Calculated properties

We ran PBE0@PBE on monoclinic Y<sub>3</sub>In<sub>2</sub>Ga<sub>3</sub>N<sub>8</sub> (Cm, no. 8) and found that its computed band gap is 2.7 eV.